We ran BEEF-vdW on ZrTa2Ti3Sn3 in Amm2 and found that its energy of formation is -0.12 eV/atom.
We ran TM on CuAgB2S4 in I-4 (remark: doubtful: it includes the strain energy of another functional's geometry) and found that its energy of formation is -0.28 eV/atom.
We ran GGA-PBEsol on Ba4SbTe2F in I4/mmm and found that its energy of formation is -1.77 eV/atom.
In the lab, CaN6 (Fddd) shows a formation enthalpy of 3.5 kcal/mol (298 K). When CaN6 in P21/m is calculated with PBEsol+D3, the energy of formation is -0.40 eV/atom.
We ran r²SCAN on CsLiTlBi in R3m and found that its energy of formation is -0.46 eV/atom.
When Pb2SnTiO6 in P4mm is calculated with SevenNet-l3i5 (machine-learned potential), the energy of formation is -1.85 eV/atom.
We ran PET-OMat-S (machine-learned potential) on Ca2CoAu3 in C2/m and found that its energy of formation is -0.42 eV/atom.
We ran LDA on Tl2MgH4 in I4/mmm and found that its energy of formation is 0.09 eV/atom.
We ran r²SCAN on La2CoPtO6 in P21/c (spins ferromagnetic) (remark: doubtful: it includes the strain energy of another functional's geometry) and found that its energy of formation is -2.43 eV/atom.
When Ag2CuAu3 in P3m1 is calculated with vdW-DF (remark: doubtful: it includes the strain energy of another functional's geometry), the energy of formation is 0.07 eV/atom.
When In5AlP4Sb2 in Pm is calculated with GGA-PBEsol, the energy of formation is -0.15 eV/atom.
We ran PET-OMat-S (machine-learned potential) on SnSiC4P8 in P-43m and found that its energy of formation is 1.29 eV/atom.